{"formula": "bare (111)-oriented copper surface", "case": "surface Cu atom (bonded to 9 Cu, and to F of the adsorbate; 0.1 Å above the adsorbate-free surface's top heavy atom; one of 3 alike) beside intact adsorbed GeF4, coverage 1.14 per nm²", "xc": "r2SCAN ΔSCF on r2SCAN+rVV10 geometries", "remark": "its lab check passed, but had no case like this; at best metastable, as a reacted form is lower", "Cu 2p3/2 core-electron binding energy (CEBE) from EF on a scale anchored to one measured line [eV]": 932.32, "ΔEB(Cu 2p3/2) relative to the substrate line [eV]": -0.48, "initial-state term of ΔEB(Cu 2p3/2) relative to the substrate line [eV]": -0.48, "core-hole screening contribution to the Cu 2p3/2 BE shift relative to the substrate signal [eV]": 0.00}